[r2SCAN meta-GGA] rhombohedral ordered Mg₀.₄Hg₀.₄Zn₀.₂S (space group #160), -2.25% biaxial strain in the (11-20) plane: lowest Γ-point phonon frequency excluding acoustic modes (imaginary reported as negative) = 15.47 cm⁻¹